Simulation summary

Task: estimate the r2SCAN+rVV10 result for the (111) face of scandium iridium telluride (ScIrTe) (#62).
Answer: E_vac − EF 3.8 eV

Task: estimate the r²SCAN result for the (101̄4) face of LiPdGa intermetallic (#164).
Answer: E_vac − EF 3.6 eV

Q: What does r²SCAN give for the (013) face of Cu₇Ag intermetallic (#47)?
A: The E_vac − EF is 4.7 eV.

Task: estimate the r²SCAN result for the (123) face of Tb₃Au₅Zn₆ intermetallic (#71).
Answer: E_vac − EF 3.9 eV

Q: What does PBEsol give for the (100) face of TiW intermetallic (#227)?
A: The E_vac − EF is 3.8 eV.

Q: What does r²SCAN give for the (011̄1) face of ScTi₂Ru₃ intermetallic (#164)?
A: The E_vac − EF is 3.9 eV.

Q: What does r²SCAN give for the (121) surface of YW4C4 (I4/m)?
A: The E_vac − EF is 4.4 eV.

Task: estimate the r²SCAN result for the (103) face of SrRh₂Bi₂ intermetallic (#129).
Answer: E_vac − EF 3.8 eV

Q: What does r²SCAN give for the (001) face of barium niobium oxide (Ba₃Nb₂O₇) (#139)?
A: The E_vac − EF is 2.0 eV.

Q: What does r²SCAN give for the (224̄3) face of LiGa₂ intermetallic (#180)?
A: The E_vac − EF is 3.7 eV.

Q: What does r²SCAN give for the (100) face of cobalt dioxide (#58)?
A: The E_vac − EF is 7.3 eV.

Task: estimate the r²SCAN result for the (112̄0) face of zirconium ruthenium antimonide (Zr₅RuSb₃) (#193).
Answer: E_vac − EF 3.7 eV

Task: estimate the r²SCAN result for the (100) surface of NiCu2Al6 (I4/mmm) (no spin).
Answer: E_vac − EF 4.5 eV

Task: estimate the r²SCAN result for the (100) face of scandium zirconium nitride (ScZr₄N₄) (#87).
Answer: E_vac − EF 2.7 eV

Q: What does r2SCAN+D4 give for the (0001) face of TaGe₂P₄ (#160)?
A: The E_vac − EF is 5.5 eV.

Task: estimate the PBEsol result for the (112̄0) face of Y₄NiRh₂Pd intermetallic (#166) (no spin).
Answer: E_vac − EF 3.4 eV